| formula | case | theory | remark | reaction energy relative to the bare film per O replaced by 2 F, consuming HF and releasing H2O (negative if favorable) [eV] |
|---|---|---|---|---|
| freestanding (011)-oriented ZrO2 thin film 8 cation layers thick, cut from the ferroelectric orthorhombic Pca2_1 phase | polar c axis, 1 O replaced by 2 F apiece on each surface per 38 Å² cell, faces labeled by the as-cut polarization | r²SCAN on r²SCAN+rVV10 geometries | not checked against measurements; the film left that phase as it relaxed, and what it became depends on the search; the bare film is only metastable | -3.087 |